Calculated properties

- Fe2Rh6B (Fm-3m): PBEsol volume 13 Å³ per atom
- Al7P2As3Sb2 (R3m), neutral vacancy on the arsenic sublattice (site 3 of 3), 56-site supercell, all Δμ = 0 relative to the elemental phases: MACE-MPA-0+D3(BJ) (machine-learned potential) formation energy 3.4 eV
- CdSn2I6 (C2/m): rVV10 electron effective mass 0.34 electron masses
- ZnGa4As4S (R3m), (11-20) face, film 6.0 angstroms in thickness: HISS+SOC ionization energy 5.8 eV
- ordered V6Mo0.5W0.5 (P-1): PET-OMat-S (machine-learned potential) formation energy 0.0 eV per atom
- Ge13Si (R3), tin substituting for germanium (site 5 of 5), 1 out of 52: r2SCAN lattice constant a 10.61 Å, lattice constant c 9.824 Å, mean distance from the doped site to its 4 nearest neighbours 2.586 Å, change in volume per atom 0.883 %
- ZnSnAsSb (I212121), aluminum substituting for tin, 1 out of 8: r2SCAN substitution energy -0.4 eV
- Sc5Co4Cu (P4/mmm), (110) face, film 4.3 angstroms in thickness: PET-OMat-S (machine-learned potential) surface energy 1.3 J/m²
- A15 Mo3Ir, bismuth substituting for molybdenum, 1 out of 24: LDA (remark: doubtful: it includes the strain energy of another functional's geometry) substitution energy 2.8 eV
- MgCd3Po4 (I-42m), In substituting for Mg, 1 in 4: r2SCAN (remark: doubtful: the moment doesn't fit the electron count, so bands are partly filled on this k-mesh) calculated gap between filled and empty levels 0.000 eV
- Ba2SrFeO6 (I4/m): PBEsol lattice constant a 5.901 Å, lattice constant c 8.394 Å, density 5.842 g/cm³, mean distance to the nearest neighbour 2.087 Å, mean distance from Ba to its 12 nearest neighbours 2.970 Å
- NbW5Ga2 (P-4m2): LAK calculated band gap 0.0 eV
- Ca2RhZn3 (R-3m), neutral vacancy on the calcium sublattice, 24-atom supercell: LDA density of states within about 0.4 eV of the Fermi level 0.492 states/eV per atom
- BaCuAs (I41md), (100) surface, 8.8 Å film: r2SCAN mean distance to the nearest neighbour 2.658 Å, distance between the film's outermost nuclei 7.343 Å, shortest distance between two atoms 2.256 Å
- Hf2ZrNbN4 (R-3m): PBEsol formation energy -1.7 eV per atom
- B11 TiAu, calcium substituting for titanium, 1 out of 16: SOGGA substitution energy 1.8 eV
- IrRh4 (R-3m): PBEsol (remark: without LO-TO splitting) highest zone-center phonon 243 cm⁻¹
- RhZn2Ga (P63/mmc), (11-20) face, film 10.4 angstroms in thickness: HSE06 (remark: doubtful: it includes the strain energy of another functional's geometry) surface energy 1.2 J/m²
- CaAuP (P63/mmc), (11-20) face, film 6.3 angstroms in thickness: PBEsol electron affinity 4.2 eV
- MnHgC4N4Se4 (I-4): PBEsol calculated widest gap near the Fermi level 1.641 eV, calculated gap between filled and empty levels 1.641 eV
- ordered In0.5Ga0.5S (I4/mcm): PBEsol volume 22 Å³ per atom
- Sr2PdO4 (Pbam), nitrogen substituting for oxygen (next to 1 Pd), 1 out of 16: r2SCAN net spin moment of the cell 1 μB, largest spin moment on one atom 0.685 μB
- FrNa2Bi, thin film exposing the (010) face, around 8 Å in thickness, indices relative to the ordered structure's axes, outermost Na exchanged for Li: PBEsol calculated smallest direct gap 0.563 eV
- BiCrF6 (R-3), neutral lithium in an interstitial position, 32-atom supercell: AM05 net spin moment of the cell 13 μB, largest spin moment on one atom 2.517 μB